Calculated properties

Mn4PdAu in P4/mmm, no. 123 / DFT-r2SCAN / density: 9.51 g/cm³ / cohesive energy: 3.74 eV/atom / states at Fermi level: 0.584 per eV per atom